Computed values

At the DFT (PBEsol) level, the band of the antisymmetric Si-H stretch of SiH2 bonded to Cl and Ge (one mode per cell) at the reacting site after the step SiH2Cl2(g) → SiH2Cl* + Cl* (at the two atoms of one dimer (bare Si and bare Ge)) on otherwise hydrogen-saturated 2×1 silicon (001) surface (2.4 nm² surface cell) (remark: not checked against measurements; the product may have lower forms; rough, from few k-points) shows a sum of the two in-plane components of the infrared intensity per cell of 100 km/mol.
At the hybrid DFT (HSE06) level, the point defect W_Hf in m-HfO₂ (N↑ − N↓ equivalent to 0 μB at q = +2 and 1 μB at q = +1) (remark: from an extrapolated curve; such barriers missed their lab check, and real ones can be far lower) shows a classical electron-capture energy barrier from the crossing of the configuration-coordinate curves, initial charge +2 of 1.05 eV.
At the DFT (r2SCAN) level, the Σ43 (761)[-111] symmetric tilt grain boundary in bcc Ta (remark: this method missed its lab check; may depend on the cell's size) shows a GB energy of 0.991 J m⁻² and an excess volume per unit area of 0.06 Å.
At the LAK on r²SCAN geometries level, Si₃Ge (space group P-4m2) in which As replaces 6.25% of the Ge atoms (7.5×10²⁰ cm⁻³) (ordered alloy phase, periodic dopants in the neutral charge state, undoped r2SCAN lattice vectors, spin-orbit effects omitted) (remark: the same calculation in HSE06 missed its lab check) shows an electron optical mass parallel to c for the rigid-band host at equal carrier concentration of 0.439 m_e and a free-carrier optical mass for light polarized perpendicular to c (rigid-band host, equal electron concentration) of 0.465 m_e.
According to r²SCAN on rescaled PBEsol geometries, cleavage through a sheet of Ge on Fe sites in the (110) plane of Fe (Im-3m) (4.55 Ge per nm² or 1 per 4 primitive cells of the plane, neutral cell, cut between atomic planes 1.97 Å apart) (remark: not checked against measurements) has a relaxed work of separation W_sep (both surfaces combined) of 4.41 J m⁻².
At the hybrid DFT (HSE06) level, a nearest-neighbor Hᵢ–Hᵢ pair in wurtzite BeO (P6₃mc) (ground-state configuration in each charge state) (remark: the pair may not be bound; not checked against measurements) shows a ΔE_form at ε_vol = -1.5% (hydrostatic), q = +2, E_F at VBM of 190 meV, a ΔE_form at ε_vol = +1.5% (hydrostatic), q = +2, E_F at VBM of -192 meV, an E_form(ε_biax = -2%) − E_form(ε_biax = 0), (001) plane, q = +2, E_F = E_V of 361 meV, an E_form(ε_biax = +2%) − E_form(ε_biax = 0), (001) plane, q = +2, E_F = E_V of -141 meV, a change in defect formation energy at -1% strain under uniaxial stress along [100] for charge state +2, most favorable orientation, Fermi level at the VBM of 49 meV and a change in defect formation energy at +1% strain under uniaxial stress along [100] for charge state +2, most favorable orientation, Fermi level at the VBM of -36 meV.
According to rev-vdW-DF2//r²SCAN+rVV10, SiMe3(NMe2) adsorbed on fluorinated bixbyite In2O3(111), with 3.4 bridging F per nm² (coverage 0.56 per nm², intact) (remark: not checked against measurements) has an E_ad (negative values indicate attraction to the surface) of -1.08 eV.
At the HSE06//r²SCAN+rVV10 level, the reaction 1/2 F2(g) → F(surface) on initially bare InP(110), after adsorbing 1.4 F per nm² (1.47 nm² cell) (remark: r2SCAN+rVV10 missed its lab check on metals) shows an average reaction energy from zero to this coverage of -3.01 eV.
According to transition-state theory on ωB97M-V//r²SCAN+rVV10, the reaction O-[C8H11O2Si]* + MoO2Cl2 → O-MoOCl2(O[C8H11O2Si])* at a full inhibitor layer of trimethoxy(phenyl)silane (bound by SiPh(OMe)3 + H* → SiC8H11O2* + CH4O; 2.1 per nm²) on a-SiO₂ with an OH site density of 4.1 sites/nm² (10 Pa gas pressure, 1.45 nm² cell) (remark: not checked against measurements; one patch of a glass that a learned potential made; the product can fall back, so it assumes a further step that takes 1 s; the slab has a lower form; with estimated vibrations) has a log10 of the site-normalised net rate (s⁻¹) at 250 °C, parallel reactions not considered of -8.7, a log10 of the site-normalised net rate (s⁻¹) at 400 °C, parallel reactions not considered of -9.5 and a log10 of the site-normalised net rate (s⁻¹) at 550 °C, parallel reactions not considered of -10.3.
At the PBEsol on r²SCAN geometries level, Au migration by the vacancy mechanism in TaSi2 (P6222) (on Si's site, paired with a vacancy of Si, rich limits set by the pure elements or spontaneous vacancies, ignoring other compounds) (remark: the same calculation in r2SCAN missed its lab check; diffusion in real samples may be far faster) shows a diffusion activation energy at the equilibrium vacancy concentration under Ta-rich conditions of 2.30 eV and a diffusion activation energy at the equilibrium vacancy concentration under Si-rich conditions of 3.17 eV.
According to optB86b-vdW on r²SCAN geometries, the point defect Cu_Ru in cubic RuAl (Pm3̄m) (chemical-potential range limited by precipitation of the pure elements or by vacancies forming spontaneously, without other compounds as competing phases) (remark: not checked against measurements) has a dissolution energy of Cu from bulk Cu (Ru-rich) of 0.23 eV and a dissolution energy of Cu from bulk Cu (Al-rich) of -1.03 eV.
According to rev-vdW-DF2, HCOOH* → HCOO* + H* on Ru(101̄5) (remark: this method missed its lab check) has a forward barrier E_a,fwd, referenced to the adsorbed reactant of 0.47 eV and an E_TS relative to the gas-phase reactant of -0.83 eV.
According to DFT (r2SCAN), an O atom (bonded to 2 In and 1 Zn; 2.69 Å from the defect) at interstitial H (charge -1; as H on metal; nearest metals In at 1.8 Å, In at 2.1 Å, Zn at 2.2 Å, Zn at 2.8 Å and Ga at 3.0 Å) in amorphous 4:1:1 indium-gallium-zinc oxide (remark: not checked against measurements; a learned potential made the glass; the structure isn't a minimum in HSE06; usually not the lowest form at this charge; without the cell's charged background, about 0.2 eV higher per unit of positive charge; with the core hole its sign may differ) has an initial-state chemical shift of the O 1s binding energy from its mean in the defect-free film of -0.66 eV and a ΔE_B(O 1s, initial state) with respect to the same site in the defect-free cell of -0.06 eV.
According to DD-PBE0, oxygen interstitial defect in a-In-Zn-O, In/Zn = 1/3 (at a site where it rests at charge 0 as a peroxide ion, with O bonded to Zn at 2.06 Å, Zn at 2.06 Å, In at 2.40 Å, and O bonded to Zn at 1.96 Å, Zn at 2.16 Å, Zn at 2.24 Å) (remark: a learned potential made the glass; not checked against measurements, and a related check on crystals missed; one site in one model; includes a lasting rearrangement of the glass) has a (-2/0) level's depth below the conduction band minimum of 0.98 eV and a (-2/0) level relative to the valence band maximum of 1.86 eV.
At the a collision-limit estimate on ωB97M-V//PBE0-D3(BJ) level, the gas-phase reaction SnH3(NEt2) → SnH3 + NEt2 (remark: not checked against measurements) shows a log10 k_∞ (s⁻¹), upper bound, 200 °C of -8.5, a log10 k_∞ (s⁻¹), upper bound, 300 °C of -3.9 and a log10 k_∞ (s⁻¹), upper bound, 400 °C of -0.6.
At the collision-limit rate theory on r²SCAN-D4//ωB97X-D3(BJ) level, gas-phase ligand exchange between BF₃ and AlCl₃ to form BClF₂ and AlCl₂F (remark: not checked against measurements; no saddle was found, and the real rate may be far lower) shows a log10 of an upper bound on the high-pressure-limit rate coefficient in cm³ molecule⁻¹ s⁻¹ at 100 °C of -14.1, a log10 of an upper bound on the high-pressure-limit rate coefficient in cm³ molecule⁻¹ s⁻¹ at 200 °C of -12.8, a log10 of an upper bound on the high-pressure-limit rate coefficient in cm³ molecule⁻¹ s⁻¹ at 300 °C of -12.0 and a log10 of an upper bound on the high-pressure-limit rate coefficient in cm³ molecule⁻¹ s⁻¹ at 400 °C of -11.4.